r²SCAN+rVV10 run on CuF2 (Pbca), +1% uniaxial strain along [100] finished: net magnetic moment = 0.00 μB/atom
rev-vdW-DF2 run on As6 B3 Ga2 In1 (P3m1, no. 156) finished: volume = 17.4 Å³/atom